First-principles data

r²SCAN+U predicts that Li₂Mn₂O₅ (C2/m, no. 12) has a calculated density of 4.15 g/cm³.

r²SCAN+rVV10 gives K₂CaHfSe₄ (P2/c, no. 13) a calculated density of 4.64 g/cm³ and an atomisation energy per atom of 4.47 eV per atom.

r²SCAN predicts that ordered Sn₀.₅Si₀.₅O₂ (I4₁/amd, no. 141) has a calculated density of 5.52 g/cm³ and an atomisation energy per atom of 5.51 eV per atom.

r²SCAN+U gives NaFe₂O₄ (P2/m, no. 10) a calculated density of 4.05 g/cm³.

r²SCAN gives KCuMoS₄ (P4/nbm, no. 125) a calculated density of 2.97 g/cm³, a formation energy with respect to competing phases of 21 meV per atom and an atomisation energy per atom of 4.00 eV per atom.

r²SCAN predicts that TaWOs (P4mm) has a calculated density of 19.25 g/cm³, an atomisation energy per atom of 8.15 eV per atom and an electronic DOS g(E_F) of 0.79 per eV per atom.

r²SCAN predicts that U₂TaN₃ (P6₃/mmc, no. 194) has a calculated density of 14.77 g/cm³, a formation energy with respect to competing phases of 75 meV per atom, an atomisation energy per atom of 6.96 eV per atom and an electronic DOS g(E_F) of 0.41 per eV per atom.

r²SCAN+rVV10 predicts that CuInP2Se6 (P31c) has a calculated density of 4.93 g/cm³, a formation energy with respect to competing phases of -3 meV per atom and an atomisation energy per atom of 3.31 eV per atom.

r²SCAN predicts that Y₂Co₁₅Cu₂ (C2/m, no. 12) has a calculated density of 8.16 g/cm³, a formation energy with respect to competing phases of 19 meV per atom, an atomisation energy per atom of 4.64 eV per atom and an electronic DOS g(E_F) of 0.72 per eV per atom.

r²SCAN predicts that La4SbTe7 (P-4m2) has a calculated density of 6.76 g/cm³, a formation energy with respect to competing phases of 6 meV per atom, an atomisation energy per atom of 4.44 eV per atom and an electronic DOS g(E_F) of 0.18 per eV per atom.

r²SCAN gives K2CdO2 (Pbcn) a calculated density of 3.88 g/cm³, a formation energy with respect to competing phases of -22 meV per atom and an atomisation energy per atom of 2.99 eV per atom.

r²SCAN predicts that W₆FeP₂ (P4̄m2, no. 115) has a calculated density of 15.31 g/cm³, a formation energy with respect to competing phases of 67 meV per atom, an atomisation energy per atom of 6.71 eV per atom and an electronic DOS g(E_F) of 0.46 per eV per atom.